bare AlN(10-10), Al atom (bonded to 2 C and Cl, and to N of the surface) of intact adsorbed AlMe2Cl, coverage 1.08 per nm² / HSE06 ΔSCF on r2SCAN+rVV10 geometries (remark: its lab check passed, but had no case like this; its calibration, in a metal, may not carry over; at best metastable, as a reacted form is lower) / Al 2p3/2 core-level binding energy (CLBE, from the surface's pre-adsorption vacuum level, aligned to one measured peak) 79.52 eV
bare α-Al2O3(0001), surface Al atom (bonded to 6 O; 1.3 Å below the surface's top heavy atom; one of 7 alike) / HSE06 ΔSCF on r2SCAN+rVV10 geometries (remark: its calibration, in a metal, may not carry over) / Al 2p3/2 binding energy (referenced to the vacuum level, calibrated to one measured line) 78.53 eV
clean RuAl(110), surface Al atom (bonded to 6 Ru and 3 Al, and to C and Ru of the adsorbate; level with the adsorbate-free surface's top heavy atom) beside intact adsorbed tricarbonyl(1,3-cyclohexadiene)ruthenium, adsorbed at a surface density of 1.00 × 10¹⁴ per cm² / RPBE ΔSCF on r2SCAN+rVV10 geometries (remark: its lab check passed, but had no case like this; its calibration, in a metal, may not carry over) / Al 2p3/2 core-level binding energy (CLBE, Fermi-level reference, aligned to one measured peak) 72.13 eV
Cu(111) (clean surface), Al atom (bonded to 2 C and Cl, and to 3 Cu of the surface) of intact adsorbed AlMe2Cl, adsorbed at a surface density of 1.14 × 10¹⁴ per cm² / PBEsol ΔSCF on r2SCAN+rVV10 geometries (remark: its lab check passed, but had no case like this; its calibration, in a metal, may not carry over) / Al 2p3/2 core-level binding energy (CLBE, Fermi-level reference, aligned to one measured peak) 72.54 eV